At the PBEsol level, the (10-11) surface plane of rhombohedral Al4C3 (t_film = 8.7 Å) (remark: doubtful: it includes the strain energy of another functional's geometry) shows a surface energy γ of 1.74 J m⁻².
According to PBE, the (010) surface of TiTaAl4 in Amm2 (5.8 Å film) (remark: doubtful: it includes the strain energy of another functional's geometry) has a surface energy γ of 1.78 J m⁻².